| Compound | Space group | System | Method | Remark | Result |
|---|---|---|---|---|---|
| SrVO2H | P4/mmm | Ni substituting for V, 1 in 8 | DFT (r2SCAN) | - | density of states within about 0.4 eV of the Fermi energy 0.245 states/eV per atom; degree of spin polarisation around E_F 97.13 %; total spin magnetic moment of the cell 15 μB; maximum atom-resolved spin moment 1.522 μB |
| rhombohedral Mg2ScTi3S8 | No. 166 | As_S defect (next to 1 Mg and 3 Ti), 1/16 substitution | mBEEF | doubtful: it includes the strain energy of another functional's geometry | substitution energy E_sub 1.55 eV |
| RaCuB2O5 | C2 | - | DFT (r2SCAN) | - | cell parameter a 6.532 Å; lattice parameter b 9.221 Å; c-axis length 4.186 Å |
| orthorhombic TaPt2Si3 | No. 26 | - | MACE-MPA-0 (machine-learned potential) | - | bulk modulus B_0 192 GPa |